| Formula | Case | Theory | Remark | Result |
|---|---|---|---|---|
| Σ9 (114)[1-10] symmetric tilt grain boundary in L12 Al3Sc | - | r2SCAN | not checked against measurements | ideal work of separation 2.25 J/m² |
| Σ13 (510)[001] symmetric tilt grain boundary in C11b WSi2 | - | RPBE | not checked against measurements | ideal work of separation 3.43 J/m² |
| interlayer of carbon (3.3 atoms/nm²) sandwiched between Si-terminated (111) surfaces of fluorite-structure CoSi2 | listed from the bottom up, close-packed rows parallel, the two leads aligned | RPBE | the same calculation in r2SCAN missed its lab check; an idealized interface; a lower structure may exist | interface-stack work of separation, weakest plane 2.53 J/m² |
| the Σ31 (7-32)[11-2] symmetric tilt grain boundary in bcc Nb | - | r2SCAN | not checked against measurements | ideal work of separation 4.00 J/m² |
| Σ37 (743)[-111] symmetric tilt grain boundary in bcc Ta | - | PBEsol | not checked against measurements; the work of separation may be too high; may not be converged; may depend on the cell's size | ideal work of separation 5.06 J/m² |
| 8 Cl atoms per nm² between two Os2Al3-type Ru2Al3(110) crystals | listed from the bottom up, close-packed rows parallel | RPBE | the same calculation in r2SCAN missed its lab check; an idealized interface; a small or negative work is unsure | interface-stack work of separation, weakest plane -0.07 J/m² |
| D022 Al3Ti(112) / 2.4 O atoms per nm² / D022 Al3Ti(112) junction | listed from the bottom up, close-packed rows parallel, the two leads aligned | PBEsol | the same calculation in r2SCAN missed its lab check; an idealized interface | interface-stack work of separation, weakest plane 2.59 J/m² |
| Os (hcp) bicrystal with a (22-41) symmetric tilt boundary, rotation axis [1-100] | - | r2SCAN | not checked against measurements | ideal work of separation 6.37 J/m² |
| fcc Ir Σ33(441)/[1-10] symmetric tilt boundary | - | RPBE | not checked against measurements; the cut leaves faces that lie above the crystal's plain ones | ideal work of separation 4.18 J/m² |
| Σ31 (7-32)[11-2] symmetric tilt grain boundary in rock-salt TiN | - | RPBE | not checked against measurements | ideal work of separation 1.87 J/m² |
| Σ25 (430)[001] symmetric tilt grain boundary in fluorite NiSi2 | - | PBEsol | not checked against measurements; the work of separation may be too high; may not be converged; the cut leaves faces that lie above the crystal's plain ones; may depend on the cell's size | ideal work of separation 2.09 J/m² |
| Σ9 (114)[1-10] symmetric tilt boundary in fcc Al | - | r2SCAN | not checked against measurements | ideal work of separation 1.76 J/m² |
| (42-61) boundary between twin-related grains of WC in the WC crystal structure | - | PBEsol | not checked against measurements; a lower structure may exist; may not be converged | ideal work of separation 4.40 J/m² |
| Σ29 (520)[001] symmetric tilt grain boundary in diamond-cubic C | - | PBEsol | not checked against measurements | ideal work of separation 8.46 J/m² |
| Σ3 (111)[1-10] symmetric tilt grain boundary in diamond-cubic Si | - | r2SCAN | not checked against measurements | ideal work of separation 3.10 J/m² |
| the fcc Rh(111) / 7.1 F atoms per nm² / fcc Rh(111) junction | listed from the bottom up, close-packed rows parallel, the two leads aligned | r2SCAN | this method missed its lab check; an idealized interface | interface-stack work of separation, weakest plane 2.29 J/m² |